First-principles data

* monoclinic La4BiSbAs2 (space group P2/m): hybrid DFT (HSE06) calculated band gap with SOC 0.00 eV
* tetragonal Sc2Sb (space group I4/mmm): DFT (r2SCAN) calculated band gap with SOC 0.00 eV
* Au4In (space group Imma): DFT (r2SCAN) calculated band gap with SOC 0.00 eV
* monoclinic Sc2Ti3Sn4 (space group P21/c): DFT (r2SCAN) calculated band gap with SOC 0.00 eV
* tetragonal BaCuAuGe2 (space group I-4m2): DFT (r2SCAN) calculated band gap with SOC 0.00 eV
* rhombohedral Y2PdTe (space group R3m): r²SCAN+rVV10 calculated band gap with SOC 0.00 eV
* monoclinic Tl3AgMn2Se6 (space group C2/m): DFT (r2SCAN) calculated band gap with SOC 0.00 eV
* orthorhombic W11MoO36 (space group Pmmm): hybrid DFT (HSE06) calculated band gap with SOC 1.55 eV
* tetragonal TiRuIr6 (space group P4/mmm): DFT (r2SCAN) calculated band gap with SOC 0.00 eV
* tetragonal Pt12ZnSn3 (space group P4/mmm): DFT (r2SCAN) calculated band gap with SOC 0.00 eV
* Ba2PdAu3Ge4 (space group P-4m2): DFT (r2SCAN) calculated band gap with SOC 0.00 eV
* orthorhombic YNiIr (space group Imma): DFT (r2SCAN) calculated band gap with SOC 0.00 eV
* hexagonal Zr4SnC3 (space group P63/mmc): DFT (r2SCAN) calculated band gap with SOC 0.00 eV
* monoclinic AgAuTeSe3 (space group P21/m): r²SCAN+rVV10 calculated band gap with SOC 0.00 eV
* tetragonal Y3PdAu2 (space group P4/mmm): DFT (r2SCAN) calculated band gap with SOC 0.00 eV
* tetragonal SrCu2Sn2 (space group I4/mmm): DFT (r2SCAN) calculated band gap with SOC 0.00 eV